Simulation summary

Compound, System, Functional, Remark, Result
bilayer MoSSe with the S–S interface (Se–Mo–S/S–Mo–Se) and AbA BcB stacking, "compressive normal stress of 8 GPa across the layers, letters run bottom to top, capital letters denote anions", HSE06 on r2SCAN+rVV10 geometries, not checked against measurements, theoretical VBM–CBM gap 0.7 eV
wurtzite AlN with Ca on 16.7% of the cation sites and Sn on 16.7% of the cation sites, "stress-free, one quasi-random Al32Ca8Sn8N48 cell, lowest unconstrained path found for polarization reversal in 48 formula units", HSE06 on r2SCAN+rVV10 geometries, -, theoretical VBM–CBM gap (at the transition state) 2.2 eV
a bilayer of PtSSe (Se-Pt-S from the bottom) on SnS2 in AbC BaC stacking, "sites lettered from the bottom, anions in capitals, strained to a common lattice", HSE06 on r2SCAN+rVV10 geometries, not checked against measurements, theoretical VBM–CBM gap 1.1 eV
"(Al + Mo)-doped rutile TiO2 (16-f.u. cell, Ti sites substituted with 2 Al and 1 Mo)", "lowest-energy arrangement identified, zero stress, space group Cm (No. 8)", r2SCAN+rVV10, not checked against measurements, theoretical VBM–CBM gap 2.0 eV
wurtzite GaN with 16.7% Be and 16.7% Ge on the cation sublattice, "zero pressure, one Ga32Be8Ge8N48 SQS", HSE06 on r2SCAN+rVV10 geometries, this method missed its lab check, theoretical VBM–CBM gap (counting any defect levels) 3.0 eV
"La/Cl co-substituted polar orthorhombic ZrO2, La at 3.12% of the cation sublattice and Cl at 1.56% of the anion sublattice", "zero stress, one Zr31LaO63Cl SQS supercell, best unconstrained minimum-energy path found for switching 32 f.u.", HSE06 on r2SCAN+rVV10 geometries, the saddle is unconfirmed, theoretical VBM–CBM gap (at the transition state) 5.6 eV
bilayer of GaSe-type GaInS2 (S-In-Ga-S from the bottom) on HfSe2 in AbC AbbA stacking, "registry given bottom first, anions in caps, strained to a shared lattice constant a", DFT-LDA, not checked against measurements, theoretical VBM–CBM gap 0.3 eV
bilayer of GaSe-type GaInS2 (S-In-Ga-S from the bottom) on PtSe2 in AbC AbbA stacking, "registry given bottom first, anions in caps, strained to a shared lattice constant a", rev-vdW-DF2, not checked against measurements, theoretical VBM–CBM gap 1.0 eV
"HfO2 in the antipolar Pbca structure, dual-substituted on the cation sublattice with 6.25% Ca and 12.5% Nb", "zero pressure, one Hf26Nb4Ca2O64 SQS", HSE06 on r2SCAN+rVV10 geometries, not checked against measurements, theoretical VBM–CBM gap (counting any defect levels) 4.1 eV
zinc-blende-phase Al0.67Sc0.33N alloyed with As on 4.17% of the anion sublattice, "zero pressure, one Al32Sc16N46As2 SQS", HSE06 on r2SCAN+rVV10 geometries, this method missed its lab check, theoretical VBM–CBM gap (counting any defect levels) 2.9 eV
"(Y, W) co-doped monoclinic Hf0.5Zr0.5O2 (P21/c) with 6.25% Y and 3.12% W on the cation sites", "zero pressure, one Zr15Hf14Y2WO64 SQS", HSE, not checked against measurements, theoretical VBM–CBM gap (counting any defect levels) 4.0 eV
BaZrO3 perovskite with 1 Ba on Zr sites and 1 oxygen vacancy per 8 f.u., "lowest in energy of the arrangements tried, cell shape and volume relaxed, space group P1", DD-PBE0 on r2SCAN+rVV10 geometries, not checked against measurements, theoretical VBM–CBM gap 4.9 eV